P on Si's site with added H near the interface of SiO2 on Si0.75Ge0.25(001) strained to Si, 3.5 Å from interface 1 on the Si₀.₇₅Ge₀.₂₅ side; HSE06 hybrid DFT (remark: one site in one model; this method missed its lab check); isotropic P-31 hyperfine coupling of the atom with the largest spin density, charge state +1: 503.5 MHz